Q: What does RPA@r2SCAN give for tetragonal ordered CdTe0.5S0.5 (P-4m2)?
A: The ΔH_mix relative to CdTe (F-43m) and CdS (F-43m) is 33.42 meV/atom.